DFT results

AgSe2 [Pnnm, orthorhombic]
functional: r2SCAN meta-GGA
SC transition temperature (mu star = 0.10): 1.7 K
SC transition temperature (mu star = 0.16): 0.63 K

K2S5 (potassium pentasulfide) [P2_12_12_1, orthorhombic], holes
functional: HSE06 + spin-orbit coupling
Seebeck coefficient α for a doping density of 1e+18/cm³ at 900 K: 760 uV/K
Seebeck coefficient α for a doping density of 1e+19/cm³ at 900 K: 562 uV/K
Seebeck coefficient α for a doping density of 1e+20/cm³ at 900 K: 364 uV/K
Seebeck coefficient α for a doping density of 1e+21/cm³ at 900 K: 170 uV/K

SrSn2F6 [C2/c], electrons
functional: r2SCAN + spin-orbit coupling
Seebeck coefficient α for a doping density of 1e+18/cm³ at 300 K: -617 uV/K
Seebeck coefficient α for a doping density of 1e+19/cm³ at 300 K: -420 uV/K
Seebeck coefficient α for a doping density of 1e+20/cm³ at 300 K: -229 uV/K
Seebeck coefficient α for a doping density of 1e+21/cm³ at 300 K: -74 uV/K

Zr2ON2 [I4/mmm, tetragonal]
functional: r2SCAN meta-GGA
u_rms of Zr along c at 298 K: 0.072 angstrom
298 K rms displacement ⟨u_⊥c²⟩^(1/2) of zirconium atoms: 0.065 angstrom
u_rms of O along c at 298 K: 0.078 angstrom
298 K rms displacement ⟨u_⊥c²⟩^(1/2) of oxygen atoms: 0.146 angstrom
u_rms of N along c at 298 K: 0.100 angstrom
298 K rms displacement ⟨u_⊥c²⟩^(1/2) of nitrogen atoms: 0.069 angstrom